Computed values

crystal & symmetry & method & magnetic moment per atom [Bohr magnetons per atom] \\
\hline
SrPdO$_{3}$ & Pbca, #61 & DFT-r2SCAN & 0.00 \\